Calculated properties

We ran MS1 on Al8Sb5As3 in R3 and found that its formation energy is -0.20 eV/atom. We ran PBEsol on Ga2NAs in P-4m2, no. 115 (shear strain of +1.5% between the [110] and [001] directions) (remark: without LO-TO splitting) and found that its top zone-centre optical mode is 503 cm-1. We ran HSE12s on NaHgSbO4 in I-4, no. 82 (remark: doubtful: it relaxed to a cell whose proportions differ from the given one's by over 8%; without LO-TO splitting) and found that its top zone-centre optical mode is 776 cm-1. We ran HSE06 on TlPF4 in C2 and found that its calculated lowest direct bandgap is 5.347 eV. We ran r2SCAN on Ba2O5I in C2, no. 5 (remark: without LO-TO splitting) and found that its top zone-centre optical mode is 706 cm-1. When Sn2TiS5Se in Cm, no. 8 is calculated with rVV10, the formation energy is -0.71 eV/atom. When NaBeAs in P63/mmc, no. 194 is calculated with HSE06 (remark: doubtful: it includes the strain energy of another functional's geometry), the formation energy is -0.50 eV/atom. When NaGaSi in P4/nmm, no. 129 is calculated with PET-OMAD-S (machine-learned potential), the bulk modulus K is 36 GPa. When In3P2As in Pmm2, no. 25 is calculated with r2SCAN, the formation energy is -0.38 eV/atom. When ordered Ba5Mg0.5Cd0.5 in I4/mmm, no. 139 is calculated with MACE-MPA-0 (machine-learned potential) (remark: without LO-TO splitting), the top zone-centre optical mode is 145 cm-1. When Be3ZnSe4 in P-43m, no. 215 is calculated with HSE06, the calculated band gap is 3.56 eV. We ran HSE06 on Ag2PbSnCl6 in R3 and found that its electron band mass is 0.88 m_0.